First-principles data

monoclinic hafnium dioxide (space group P21/c), technetium at the hafnium position, charge -2, spin 1/2, about C1 symmetry, nucleus: O with 3 Hf at 2.08 to 2.23 Å and 1 Tc at 2.27 Å, 2.27 Å from the atom with the most spin / r2SCAN on HSE06 geometries (remark: in a test radical the isotropic part was over 25% off the all-electron value) / ¹⁷O hyperfine coupling (A_xx + A_yy + A_zz)/3 -11.3 MHz / ¹⁷O anisotropic hfi parameter (A∥ − a)/2 -2.97 MHz